First-principles data

reaction MoOF4* + H* → MoOF3* + HF* on the Mo(110) surface / rev-vdW-DF2 (remark: the saddle is only one stage's, and another may be higher; DFT didn't follow the whole path) / Mo-F distance in the transition state (breaking bond): 2.18 Å / F-H distance in the transition state (forming bond): 1.13 Å / magnitude of the transition state's imaginary frequency (rigid slab): 625 cm-1 / net Bader charge on the adsorbate in the transition state: -1.95 e / zero-point correction to the forward barrier: -0.07 eV